Computed values

Compound, Space group, Case, Functional, Remark, Length of the defect's C-N bond [Å]
AlN, -, "carbon replacing nitrogen (C_N), Cs-symmetric defect, net charge +4", RPBE at r²SCAN's lattice, -, 1.304
HfO2, Pca21, "C on O's site next to N on O's site, charge +3, at a 3-fold site of O, C1 symmetry", PBEsol at r²SCAN's lattice, the structure may be metastable in r2SCAN, 1.285